First-principles data

With DFT-HSE06, we obtain for a Ge substitutional on Y adjacent to an Al substitutional on Y in bixbyite Y2O3 (charge 0, spin 1/2, on the Y site with 6 O at a mean 2.28 Å and the Y site with 6 O at a mean 2.28 Å, about C1 symmetry, nucleus: O with 1 Ge at 1.86 Å and 3 Y at 2.36 to 2.47 Å, 1.86 Å from the atom with the most spin) (remark: this charge is never the stable one) an isotropic ¹⁷O hyperfine constant A_iso of -34.3 MHz, a ¹⁷O anisotropic HFCC A_aniso (A∥ = A_iso + 2A_aniso) of -10.2 MHz, a ¹⁷O quadrupole coupling constant of -4.92 MHz, a η of 0.15, a net spin within the atom's Voronoi cell of 0.062 electrons and a spin-up minus spin-down s occupation in the atom's PAW sphere of 0.004 electrons. With DFT-HSE06, we obtain for Ni on B's site in cubic BAs in F-43m (in its lowest form at each charge) (remark: not checked against measurements) a ΔE_f (q = 0) at a hydrostatic volume change ΔV/V_0 = -1.5% of 146 meV, a ΔE_f (q = 0) at a hydrostatic volume change ΔV/V_0 = +1.5% of -143 meV, a formation energy relative to the unstrained crystal at -2% biaxial strain in the (001) plane, most stable orientation, defect charge 0 of 281 meV, a formation energy relative to the unstrained crystal at +2% biaxial strain in the (001) plane, most stable orientation, defect charge 0 of -302 meV, a formation energy at -1% strain under [110] uniaxial stress relative to the unstrained crystal, charge state 0, energetically most favourable orientation of 70 meV and a formation energy at +1% strain under [110] uniaxial stress relative to the unstrained crystal, charge state 0, energetically most favourable orientation of -74 meV. Calculations on I on Te's site in Bi3SbTe6 in R-3m (an ordered alloy, on the 3a site with 6 Bi neighbours at a mean 3.26 Å) with HSE06 + a hydrogenic model with r2SCAN's band mass (remark: spin-orbit coupling matters here, and is left out; this method missed its lab check) yield a transition level ε(+/0) measured from the VBM of 0.72 eV and a transition level ε(+/0) measured down from the CBM of 0.00 eV. With PBEsol on HSE06+D3(BJ) geometries, we obtain for an O vacancy (charge +2; 4.2 Å into the amorphous HfO2 from the interface; nearest its centre are O at 1.1 Å, O at 1.9 Å and Hf at 2.0 Å) in a stack of a-HfO2 on monolayer WSe2 (remark: atoms' shifts narrowly missed their lab check; one small model of the interface; atoms move off their sites) a change in initial-state O 1s binding energy caused by the defect at one atom 2.5 Å from its centre of 0.29 eV, a change in initial-state O 1s binding energy caused by the defect at one atom 2.9 Å from its centre of 0.12 eV, an initial-state ΔBE(O 1s) due to the defect (single atom, lower ΔBE of 2 site types 3.0 Å from defect center) of 0.39 eV, an initial-state contribution to the defect-induced O 1s binding-energy shift ΔE_B of an individual atom 3.0 Å from the defect center (algebraically higher of 2 distinct shifts at that distance) of 0.51 eV, a change in initial-state Hf 4f binding energy caused by the defect at one atom 3.1 Å from its centre of 0.69 eV and a change in initial-state O 1s binding energy caused by the defect at one atom 3.1 Å from its centre of -0.12 eV. With rev-vdW-DF2, we obtain for the band of the umbrella of CH3 bonded to C (one mode per cell) at the reacting site after the step O-H* + O-Si(nPr)Cl2* → (O)2Si(nPr)Cl* + HCl (earlier: Si(nPr)Cl3 binds at O-H and loses Cl as HCl) on OH-terminated amorphous SiO2 (4.1 OH nm⁻²) (1.5 nm² cell) (remark: such values missed their lab check in r2SCAN+rVV10; one small patch, and a learned potential made the glass; the product may have lower forms) a harmonic normal-mode frequency of 1362 cm⁻¹. Calculations on a Zn atom (bonded to 3 O; to 4 O without the defect; 2.73 Å from the defect) at an O vacancy holding one H (charge -1; as H on metal; the missing O was bonded to 1 Ga and 3 Zn; nearest metals Ga at 1.6 Å, Zn at 1.8 Å, Zn at 2.1 Å, Zn at 2.7 Å and Ga at 3.2 Å) in amorphous Ga-Zn oxide (Ga:Zn = 1:5) with DFT-r2SCAN (remark: such values missed their lab check; a learned potential made the glass; metals trap two of the electrons, and in HSE06 such forms are almost never as stable as charge +1) yield a ⁶⁷Zn NMR quadrupolar coupling parameter C_Q of 58.2 MHz and a quadrupole asymmetry parameter η of 0.26. Calculations on an O atom (bonded to 1 Ga and 3 Zn; 3.04 Å from the defect) at an O vacancy (charge +2; the missing O was bonded to 1 In, 2 Ga and 1 Zn; nearest metals Ga at 2.1 Å, Ga at 2.3 Å, In at 2.7 Å, Ga at 3.0 Å and Zn at 3.0 Å) in In-Ga-Zn oxide (amorphous, 2:1:1 metal atomic ratio) with LAK on r2SCAN geometries (remark: such values missed their lab check; a learned potential made the glass; includes a lasting rearrangement of the glass) yield a ¹⁷O QCC (C_Q) of 3.01 MHz. Calculations on gaseous Ge(SH)4 (name: tetrakis(sulfanyl)germane) with binary-encounter-Bethe (BEB) theory on G0W0 levels//ωB97X-D3(BJ) (remark: this method missed its lab check) yield a peak total electron-impact ionisation cross-section of 20.4 Å². With r2SCAN-D4//ωB97X-D3(BJ), we obtain for the dissociation of gaseous SbCl2(NiPr2) into SbCl2 and NiPr2 (remark: not checked against measurements) a D_0 of 2.16 eV. With HSE06-D3(BJ) on r2SCAN+rVV10 geometries, we obtain for a parallel bilayer of GaSe-type AlSe on HfSe2 in AbC CaaC stacking (sites lettered from the bottom, anions in capitals, strained to a common lattice) (remark: not checked against measurements) a Δφ (electrostatic potential in vacuum, above minus below) of 75.0 mV. Calculations on polar orthorhombic (Pca21) HfO2 with Sr on 6.25% of the cation sites and Nb on 12.5% of the cation sites (stress-free, one quasi-random Hf26Nb4Sr2O64 cell, uniform polarization reversal through the tetragonal structure) with r2SCAN+rVV10 (remark: this method missed its lab check; the tetragonal structure is distorted; real films switch at far lower fields) yield an intrinsic E_c from the steepest slope of the path (forward) of 12.6 MV/cm and an intrinsic coercive field from max. dE/dP along the path, backward switching of 13.7 MV/cm. With PW6B95-D3(BJ)//ωB97X-D3(BJ), we obtain for the gas-phase proton-transfer reaction MoO2F2 + H2O2 → MoO2(OOH)F + HF (remark: the same calculation in ωB97M-V missed its lab check on transition metals' reaction enthalpies) an enthalpy change from reactants to products at 298 K of 10.8 kJ mol⁻¹. With G0W0@ωB97X-D3(BJ)//ωB97X-D3(BJ), we obtain for gaseous WHF (name: fluorohydridotungsten) (remark: not checked against measurements) a vertical ionization energy from occupied level 1 (counted from the HOMO, degenerate levels as one) of 8.4 eV, a vertical ionization energy from occupied level 2 (counted from the HOMO, degenerate levels as one) of 9.0 eV, a vertical ionization energy from occupied level 3 (counted from the HOMO, degenerate levels as one) of 9.0 eV, a vertical ionization energy from occupied level 4 (counted from the HOMO, degenerate levels as one) of 11.4 eV, a vertical ionization energy from occupied level 5 (counted from the HOMO, degenerate levels as one) of 12.0 eV and a vertical ionization energy from occupied level 6 (counted from the HOMO, degenerate levels as one) of 14.6 eV. With ωB97M-V//ωB97X-D3(BJ), we obtain for gaseous Fe(CO)2(PF3) (name: dicarbonyl(trifluorophosphine)iron) (remark: not checked against measurements; a ground state's spin is unsure) an adiabatic electron affinity of 1.62 eV. Calculations on Al on Zr's site next to C on O's site in monoclinic ZrO2 in P21/c (charge +2, spin 1/2, on the O site with 3 Zr at a mean 2.09 Å, about C1 symmetry) with PBEsol on HSE06 geometries yield a net unpaired spin on all aluminum atoms combined of 0.03 electrons, a net unpaired spin on all carbon atoms combined of 0.46 electrons, a net unpaired spin on all oxygen atoms combined of 0.30 electrons and a net unpaired spin on all zirconium atoms combined of 0.21 electrons. With r2SCAN+rVV10, we obtain for the reaction Ti-O + H2S → Ti-SH + H-O of one molecule with one Ti-O bond in TiO2 (amorphous) (at one 2.08 Å bond picked for a low transition state and for a low product, with the attacked Ti bonded to 5 O, and the leaving O to 2 Ti at an angle of 143° to the bond, with the molecule beside it, before it reacts) (remark: a learned potential made the glass; other bonds change too) a Bader atomic charge Q of the attacked titanium centre of 2.31 e, a Bader charge of the leaving oxygen of -1.14 e, a Bader charge on the S atom of the molecule of 0.05 e and a Bader charge of the transferred hydrogen of 0.01 e. Calculations on oxygen vacancy (V_O) in amorphous indium gallium oxide with In:Ga = 1:2 (180-atom sample no. 4) with DD-PBE0 + transition-state theory with r2SCAN prefactors (remark: a learned potential made the glass; not checked against measurements; corrected for the glass's own relaxation) yield a base-10 logarithm of the defect diffusivity in cm²/s at 100 °C in the +2 charge state of -21.6, a base-10 logarithm of the defect diffusivity in cm²/s at 200 °C in the +2 charge state of -17.1, a base-10 logarithm of the defect diffusivity in cm²/s at 300 °C in the +2 charge state of -14.2 and a base-10 logarithm of the defect diffusivity in cm²/s at 400 °C in the +2 charge state of -12.2. Calculations on a free-standing (100) nanofilm (thickness 1.12 nm) of TaC in Fm-3m, #225 (5 atomic layers) with DFT-r2SCAN (remark: this method missed its lab check on elements' work functions) yield a WF of 3.56 eV. Calculations on the 9 non-hydroxyl O atoms (those within 4 Å of the defect) at interstitial H (charge -1; as a hydroxyl; nearest metals Zn at 2.5 Å, Zn at 2.6 Å, In at 2.8 Å, Ga at 2.9 Å and Zn at 3.1 Å) in amorphous InGaZnO4 with a low mass density of 5.24 g cm⁻³ with DFT-r2SCAN (remark: not checked against measurements; a learned potential made the glass; the structure isn't a minimum in HSE06; metals trap two of the electrons, and in HSE06 such forms are almost never as stable as charge +1; without the cell's charged background, about 0.2 eV higher per unit of positive charge) yield an average initial-state O 1s core-level binding energy shift relative to the same atoms in the defect-free structure of -0.11 eV. With RPBE//r2SCAN+rVV10, we obtain for the reaction N (adatom) + Sb (top layer) → N (top layer) + Sb (adatom) (incorporation of an adatom) on clean (110) face of GaSb (1.58 nm² cell) (remark: not checked against measurements; includes a rearrangement of the surface) a ΔE_inc (negative if favourable) of -0.81 eV. Calculations on Ge on Al's site next to a vacancy of O in α-Al2O3 in R-3c (net spin 0 μB at charge +3 and 1 μB at charge +2, in a metastable form at charge +2) with HISS (remark: one charge is never the lowest (negative U); the pair isn't bound at some charges; such values missed their lab check) yield an emission FWHM at 0 K for electron capture in charge state +3 of 0.75 eV and an emission linewidth at 0 K for hole capture by the +2 charge state of 0.78 eV. With rev-vdW-DF2, we obtain for the reaction Ru(C6H6)(chd)* + O* → Ru(C6H6)* + cyclo[CH(O)CH2CH2CHCHCH]* on Ru(10-15) precovered with 5.9 O per nm² (1.69 nm² cell, chd: 1,3-cyclohexadiene) (remark: the barrier may be far too high, as the path may not begin at the reactant's lowest pose; the layer rearranges into a higher form than its reference, and a lower one may exist; the search may have missed a lower arrangement of the layer; the barrier may be too low, as DFT didn't follow the whole path; a lower path may have been missed; DFT didn't follow the whole path) a Ru-C bond length in the transition state (breaking bond) of 2.74 Å, a transition-state C–O distance for the bond being formed of 1.47 Å, an imaginary frequency of the transition state (magnitude, rigid slab) of 42 cm⁻¹, a q_ads(TS), net Bader charge of -0.56 e and an E_ZPE(TS) − E_ZPE(IS) of 0.06 eV. Calculations on a 6-atom Zn cluster on Cu(111) (lowest form found, unreacted with the surface) with RPBE (remark: the same calculation in r2SCAN+rVV10 missed its lab check; a larger cell may hold a lower, longer shape) yield an energy released per atom when isolated adatoms aggregate into the cluster (positive if exothermic) of 0.05 eV, an energy required to detach a single atom from the cluster onto the bare surface as an isolated adatom of 0.19 eV, an excess energy per atom relative to the bulk metal of -0.04 eV, a cohesive energy per atom of the adsorbed cluster, including its bonding to the surface, vs. free atoms (positive = bound) of 0.78 eV, a fragmentation energy into adsorbed clusters of 4 and 2 atoms of 0.43 eV and a fragmentation energy into adsorbed clusters of 3 and 3 atoms of 0.21 eV. Calculations on the gas-phase proton-transfer reaction Al(C2H5)(OH)2 + H2O → Al(OH)3 + C2H6 with ωB97X-D3(BJ) yield a newly formed Al–O bond distance in product 1 of 1.69 Å, a Mayer's bond order for the new aluminum-oxygen bond in the first-listed product of 1.23, a q_Al (Hirshfeld, product 1) of 0.72 e, a H-C distance (new bond, second product) of 1.10 Å and a Mayer bond order of the new H-C bond in the second product of 0.98. With harmonic transition-state theory on optB88-vdW//rev-vdW-DF2, we obtain for the surface reaction HCHO_ads → HCO_ads + H_ads on Rh(111) with 11.9 × 10¹⁴ cm⁻² of preadsorbed F (1.01 nm² cell) (remark: the same calculation in rev-vdW-DF2 missed its lab check on clean surfaces' barriers; the barrier may be too high, as the path starts above the reactants' lowest state; any barrier to entering the layer is left out; only an estimate, as no saddle converged) a log10 γ (reaction probability per gas-phase collision with the surface, no blocking by the layer, 300 °C) of -5.0. With transition-state theory with Eckart tunneling on r2SCAN-D4//ωB97X-D3(BJ), we obtain for the gas-phase ligand exchange SiH2I2 + SiH2I2 → SiHI3 + SiH3I (remark: not checked against measurements) a log₁₀[k_∞(100 °C)/(cm³ molec⁻¹ s⁻¹)] of -37.3, a log₁₀[k_∞(200 °C)/(cm³ molec⁻¹ s⁻¹)] of -32.6, a log₁₀[k_∞(300 °C)/(cm³ molec⁻¹ s⁻¹)] of -29.6 and a log₁₀[k_∞(400 °C)/(cm³ molec⁻¹ s⁻¹)] of -27.4. With DFT-r2SCAN, we obtain for an ordered alloy with Sn on 1 of 8 In sites in InP in F-43m (neutral In7SnP8 cell of symmetry F-43m, in shear on (111) along [11-2], other stresses relaxed) a relative change in shear-plane spacing at 42% shear strain of -2.3 %, a relative change in shear-plane spacing at 45.5% shear strain of -2.9 %, a relative change in shear-plane spacing at 47.2% shear strain of -3.2 % and a relative change in shear-plane spacing at 49% shear strain of -3.6 %. Calculations on Mg substituting for Ag at the (111) coherent twin boundary in Ag in Fm-3m, #225 (relative to its site in the bulk) with r2SCAN (VASP) (remark: not checked against measurements) yield a relative energy of the site with local hexagonal stacking at a distance of 0.0 Å from the middle of the fault of -0.012 eV, a site energy ΔE in a cubic (ABC) stacking environment, 2.4 Å from the central plane of the planar defect of -0.002 eV and a site energy ΔE in a cubic (ABC) stacking environment, 4.8 Å from the central plane of the planar defect of -0.001 eV. With G0W0@ωB97X-D3(BJ)//ωB97X-D3(BJ), we obtain for gaseous In(NH2) (name: amidoindium) (remark: not checked against measurements) a vertical ionization energy from occupied level 2 (counted from the HOMO, degenerate levels as one) of 8.7 eV, a vertical ionization energy from occupied level 3 (counted from the HOMO, degenerate levels as one) of 13.4 eV, a vertical ionization energy from occupied level 4 (counted from the HOMO, degenerate levels as one) of 15.3 eV, a vertical ionization energy from occupied level 5 (counted from the HOMO, degenerate levels as one) of 23.8 eV, a vertical ionization energy from occupied level 6 (counted from the HOMO, degenerate levels as one) of 24.2 eV and a vertical ionization energy from occupied level 7 (counted from the HOMO, degenerate levels as one) of 25.3 eV. With DD-RSH-CAM, we obtain for an Er substitutional on Pb in tetragonal TiPbO3 (remark: this method missed its lab check; 4f levels left out) a transition level ε(+/0) measured from the VBM of 2.91 eV and a transition level ε(+/0) measured down from the CBM of 0.95 eV. With r2SCAN ΔSCF on HSE06 geometries, we obtain for an N atom (bonded to 1 Si at 1.68 Å and 3 Ga at 1.98 to 2.04 Å; bonded to the added Si; 1.5 Å into the GaN from the interface at the Ga face (0001) of GaN) at a Ga dangling bond (backed by three N) with Si in place of the Ga (charge +2; 1.3 Å into the GaN from the interface at the Ga face (0001) of GaN) in a stack of SiO2/GaN (polar faces) (remark: atoms' shifts narrowly missed their lab check; one small model of the interface) a N 1s CLS vs. the same atom with the defect absent of 2.00 eV. With RPBE on rescaled PBEsol geometries, we obtain for the A-type step on the (111) surface of Ni in Fm-3m, #225 (unreconstructed, one layer high, from the vicinal (223) surface with terraces 9.9 Å wide) (remark: the same calculation in r2SCAN+rVV10 missed its lab check) a step energy per repeat unit along the edge of 359 meV and a step energy per unit length of 142.9 meV/Å.